DFT results

monolayer SnSe2 on a polar monolayer of α-In2Se3-type In2Te3 (2×2 on √3×√3 cells, rotated by 30°, the polar layer strained to fit, as the polar layer's dipole switches from away from SnSe2 to toward it) was studied in rev-vdW-DF2 (remark: not checked against measurements; rough, as the gap is nearly or fully closed), where its change in the electrostatic potential step (vacuum above minus below) equals 1.259 V and its change in the mean electrostatic potential at SnSe2's atoms relative to the polar layer's equals 0.471 V.